MgTaRuCo in F-43m, Ir substituting for Co, 1 in 8
functional: r²SCAN
density of electronic states g(E) within roughly 0.4 eV on either side of the Fermi level: 0.228 states/eV per atom